PBEsol ΔSCF on r²SCAN+rVV10 geometries gives a Sn atom (in Cl2Sn; bonded to 2 Cl, and to Si of the surface) of reacted SnCl4 (split into Cl2Sn (on Si) and 2 × Cl (on Si)) on bare Si(100), with buckled dimers (p(2×2)) (coverage 0.85 per nm²) (remark: not checked against measurements; other products may be lower; less sure, as electrons probably drifted into a level that the hole pulls down) a Sn 3d5/2 CLS relative to Sn coordinated to 4 Cl in an isolated SnCl4 molecule of -3.19 eV.
r2SCAN meta-GGA gives Ca on Ga's site at the extrinsic stacking fault on (0001) in hexagonal gallium nitride [P63mc] (charge -1) a net atomic charge of Ca from Bader analysis, site nearest the fault plane of 1.43 e, a distance between calcium and its closest atom, for Ca on the site nearest the fault plane of 2.21 Å, a net atomic charge of Ca from Bader analysis, far from the fault of 1.44 e and a Ca nearest-neighbour distance far from the fault plane of 2.216 Å.
PBE0-D3(BJ)//ωB97X-D3(BJ) predicts that the reaction CH2BrI(g) + e⁻ → CHBrI⁻(g) + H(g) (remark: not checked against measurements) has a thermodynamic energy threshold E_thr at 0 K of 2.28 eV.
r2SCAN meta-GGA gives As substituting for Si at the coherent interface of C54 TiSi2(001) with O-terminated α-quartz SiO2(0001) (one solute atom per 0.59 nm², matched at 1:1 surface cells, rotated by 0.1°, SiO2 strained by -2.9% and -3.4%, with a the shortest axis and c the longest) (remark: not checked against measurements; an idealized interface, with no sites tried inside the SiO2) a solute segregation energy to the energetically preferred site from a substitutional site in bulk TiSi2 (negative if bound) of -0.48 eV.
r²SCAN-D4//ωB97X-D3(BJ) predicts that the gas-phase dissociative electron attachment e⁻ + GeEt3 → GeEt2⁻ + C2H5 (remark: not checked against measurements) has a thermodynamic energy threshold E_thr at 0 K of 1.10 eV.
transition-state theory on HSE06-D3(BJ)//r²SCAN+rVV10 predicts that the ligand transfer F* + TiCl4 → Cl* + TiFCl3, which hands Cl to a top Ti atom (originally bonded to 4 O and 2 F) on anatase TiO2(101) fluorinated to 10.3 F per nm² (1.16 nm² cell) (remark: r2SCAN+rVV10 missed its lab check on barriers; a lower path may exist) has a log10 of the gas-surface reaction rate per open site in s⁻¹ at 1 Torr and 150 °C, gas phase as the initial state of -3.3, a log10 of the gas-surface reaction rate per open site in s⁻¹ at 1 Torr and 250 °C, gas phase as the initial state of -2.5, a log10 of the gas-surface reaction rate per open site in s⁻¹ at 1 Torr and 350 °C, gas phase as the initial state of -1.9, a log10 of the surface reaction rate constant in s⁻¹ at 150 °C, from the adsorbed state of 1.9, a log10 of the surface reaction rate constant in s⁻¹ at 250 °C, from the adsorbed state of 3.8 and a log10 of the surface reaction rate constant in s⁻¹ at 350 °C, from the adsorbed state of 5.1.
B2GP-PLYP-D3(BJ)//ωB97X-D3(BJ) predicts that gaseous AlH(NiPr2) (name: (diisopropylamido)hydridoaluminium) (remark: not checked against measurements) has an IP_vert of 7.13 eV, an ionization energy (adiabatic) of 5.84 eV, a vertical electron affinity EA_v of 0.52 eV, an adiabatic electron affinity (AEA) of 1.01 eV and a vertical electron detachment energy of the anion of 1.31 eV.
DFT-LDA predicts that tetragonal (P42/nmc) Hf0.5Zr0.5O2 doped with 6.25 at.% Ge (cation basis) (stress-free, one quasi-random Hf15Zr15Ge2O64 cell) (remark: the same calculation in r2SCAN+rVV10 missed its lab check) has a relative energy (polar Pca2_1 phase = 0) of -6.4 meV per formula unit.
ωB97M(2)//PBE0-D3(BJ) gives the gas-phase reaction AuCl → Au + Cl (remark: not checked against measurements) a bond dissociation enthalpy at 298 K of 286.5 kJ/mol.
CCSD(T)//ωB97X-D3(BJ) predicts that dissociative ionization of gaseous RhF2Cl into RhFCl + F⁺ + 2 e⁻ by electron impact (remark: not checked against measurements) has a thermodynamic energy threshold E_thr at 0 K of 20.22 eV.
rev-vdW-DF2 predicts that Al in place of one Mo atom 2.1 Å below the Mo(110) surface (remark: this method missed its lab check on pure metals) has an energy to replace one molybdenum atom with aluminum using the elemental solids as reservoirs of -0.41 eV and a segregation energy relative to the equivalent site 4.4 Å below the surface (negative if this site is favored) of 0.14 eV.
r2SCAN meta-GGA predicts that an O atom (neighbours Zn at 1.96 Å (which has 4 O), Zn at 2.00 Å (5 O), In at 2.16 Å (6 O), In at 2.18 Å (6 O)) in a-InZnO (In:Zn = 1:5) (defect-free, quenched sample 1) (remark: not checked against measurements; a learned potential made the glass) has an initial-state ΔBE(O 1s) vs. the O mean in the defect-free film of -0.23 eV.
RPBE//rev-vdW-DF2 gives the CH3C(O)CHC(CH2)O adsorbate on Ru(10-11) (remark: the same calculation in rev-vdW-DF2 missed its lab check) a formation energy taking CH4(g), H2O(g) and H2(g) as reference states of 5.76 eV.
r²SCAN+rVV10 predicts that the band of the Mo-C stretch of C bonded to Mo and O (the lower in wavenumber of 2 such; one mode per cell) at the reacting site after the step Mo(CO)6 → Mo(CO)5* + CO on (0001) face of beta-Si3N4 carrying 6.0 NH2 sites and 6.0 NH sites per nm² (1.5 nm² cell) (remark: not checked against measurements; the product may have lower forms) has an IR intensity per cell with the field normal to the surface of 0.7 km/mol.
ωB97X-D3(BJ) gives gaseous WHCl4⁺ (singlet, cation of: tetrachlorohydridotungsten) a maximum Cl–W–H valence angle of 120 deg.
LDA on r²SCAN+rVV10 geometries predicts that the short-circuited CoAl(001)/wz-AlN(0001)/CoAl(001) heterostructure with each electrode terminated by its Co plane (8 cation planes thick, CsCl-type CoAl strained to fit the film, abrupt single-domain model) (remark: the same calculation in r2SCAN+rVV10 missed its lab check; includes any change in the interface's bonding) has a Φ_n(P away from electrode) − Φ_n(P toward electrode) of 0.52 eV.
r2SCAN meta-GGA gives P on Si's site next to interstitial O in 4H-SiC [P63mc] (4H polytype, charge +1, C1 symmetry, local vibrational mode: the highest of 3 found about its light atoms, an asymmetric C-O-Si stretch) (remark: the defect has a further local mode, which wasn't calculated) a wave number within the harmonic approximation of 1276 cm-1, a harmonic vibrational frequency with ¹⁸O substituted for ¹⁶O at the defect O atom of 1234 cm-1 and a harmonic wavenumber for ¹²C → ¹³C isotopic substitution at a site 1.40 Å from the O atom of the defect of 1260 cm-1.
HSE06 hybrid DFT predicts that substitutional Br on the O site in zincite (zinc oxide) (remark: a further charge may be stable; this method missed its lab check) has a maximum stable charge state, q_max of 1 e and a lowest thermodynamically stable charge state of 0.00 e.
r²SCAN with HSE06 band edges gives substitutional H on the O site in hexagonal germanium dioxide (remark: a further charge may be stable; this method missed its lab check) a maximum stable charge state, q_max of 1 e and a lowest thermodynamically stable charge state of -1 e.
ωB97M-V//ωB97X-D3(BJ) predicts that the gas-phase ligand exchange Cu(Me-amd) + SiH2Cl2 → CuCl + SiH2ClN(C(CH3)(NCH3))(CH3) (Me-amd: N,N'-dimethylacetamidinate) (remark: not checked against measurements) has a 298 K reaction enthalpy of -63.4 kJ/mol, a Δ_rG(100 °C, 1 bar) of -57.0 kJ/mol, a Δ_rG(200 °C, 1 bar) of -54.8 kJ/mol, a Δ_rG(300 °C, 1 bar) of -52.6 kJ/mol and a Δ_rG(400 °C, 1 bar) of -50.3 kJ/mol.
HSE06 hybrid DFT predicts that substitutional Y on the Mo site next to S vacancy in freestanding 2H-MoS2 monolayer (remark: not checked against measurements) has a formation energy when neutral (from hcp Y, bcc Mo and α-S) of 3.45 eV.
r2SCAN meta-GGA predicts that a Zn atom (bonded to 4 O; 2.74 Å from the defect) at interstitial H (charge -1; as H on metal; nearest metals Zn at 1.6 Å, Zn at 1.7 Å, In at 2.7 Å, Zn at 2.7 Å and In at 2.8 Å) in a-InZnO (In:Zn = 1:3) (remark: not checked against measurements; a learned potential made the glass; usually not the lowest form at this charge; without the cell's charged background, about 0.2 eV higher per unit of positive charge; with the core hole its sign may differ) has an initial-state ΔBE(Zn 1s) vs. the Zn mean in the defect-free film of -0.09 eV and an initial-state zinc 1s core-electron binding energy minus that of the same atom without the defect of -0.19 eV.
DFT (PBEsol) predicts that RP-phase Sr3Ti2O7 ((001) film at +2% biaxial strain, space group Cmc21, the ideal Ruddlesden-Popper cell's axes a ≤ b, single domain at 0 K and fixed strain) (remark: the same calculation in r2SCAN+rVV10 missed its lab check; functionals give different space groups; the cell is polar, so this may be a frozen ferroelectric's response) has an out-of-plane dielectric constant between fields of ±1 MV/cm of 24.3, an induced out-of-plane polarisation at a field of 1 MV/cm of 2.07 μC/cm² and an out-of-plane W_st at 1 MV/cm of 1.03 J/cm³.
harmonic transition-state theory on RPBE//rev-vdW-DF2 gives SiHOH* → SiOH* + H* on the Si-terminated Mo3Si(110) surface a log10(k_f/s⁻¹) at 200 °C of 9.6, a log10(k_f/s⁻¹) at 300 °C of 10.3 and a log10(k_f/s⁻¹) at 400 °C of 10.8.